Formula & Case & Method & Remark & Segregation energy from its most stable site in bulk Ru (negative if bound) [eV] \\
\hline
interstitial C at the asymmetric 70° grain boundary (10 -6 -4 1)/(8 -6 -2 -9) in hcp Ru & site ranked 79 of 94 from the most stable by a learned potential, 0.99 solute atoms per nm² & r²SCAN & not checked against measurements & 0.06 \\